Computed values

AgCu3Ni2AlSn [No. 25], superlattice with a 1 + 1 repeat; r²SCAN; heat of formation -0.1 eV atom⁻¹
BaSrCd4As4 [No. 164], superlattice with a 1 + 1 repeat; MACE-MPA-0 (machine-learned potential); heat of formation -0.6 eV atom⁻¹